Calculated properties

| Formula | Space group | Theory | Result |
|---|---|---|---|
| O$_5$TcTl$_3$ | No. 186 | DFT-r2SCAN | net magnetic moment μ 0.00 μB/atom |
| OsSbTe | No. 14 | DFT-r2SCAN | bulk elastic modulus 132 GPa |